Simulation summary

wurtzite GaN (P63mc), Re on Ga's site, charge +3, spin 1/2, about Cs symmetry, nucleus: N with 1 Re at 1.87 Å and 3 Ga at 2.05 to 2.11 Å, 1.87 Å from the atom with the most spin, mean of 2 alike by DFT-HSE06 => ¹⁴N A-tensor eigenvalue of smallest magnitude -4.35 MHz, intermediate-magnitude principal value of the ¹⁴N hyperfine tensor 5.07 MHz, principal ¹⁴N hyperfine coupling constant of largest magnitude -5.15 MHz, core-polarization contribution to the ¹⁴N isotropic hyperfine coupling constant -1.61 MHz
wurtzite aluminum nitride (P6₃mc, hexagonal), C(N)–Li(Al) center, charge -2, spin 1/2, about C3v symmetry, nucleus: N with 4 Al at 1.87 to 1.94 Å, 2.95 Å from the atom with the most spin, mean of 3 alike by DFT-HSE06 => ¹⁴N A-tensor eigenvalue of smallest magnitude 6.25 MHz, intermediate-magnitude principal value of the ¹⁴N hyperfine tensor 6.32 MHz, principal ¹⁴N hyperfine coupling constant of largest magnitude 11.8 MHz, core-polarization contribution to the ¹⁴N isotropic hyperfine coupling constant -1.58 MHz